Simulation summary

compound; space group; theory; remark; energy of mixing from PdSn and PtSn in the Pnma structure [meV/atom]
PdPtSn₂; Pmn2₁; revTPSS; doubtful: it includes the strain energy of another functional's geometry; -10.51